Computed values

B2 Pt7 Sr3 (space group R3̄m); DFT-r2SCAN; energy of formation: -0.9 eV per atom
Ga1 La1 Mg1 Sc1 (space group F4̄3m); DFT-r2SCAN; energy of formation: -0.3 eV per atom
Fe1 O6 Rh2 (space group P3̄1m); r²SCAN+U; energy of formation: -1.0 eV per atom
La1 Se3 Yb1 (space group Cmcm); r²SCAN+rVV10; energy of formation: -2.1 eV per atom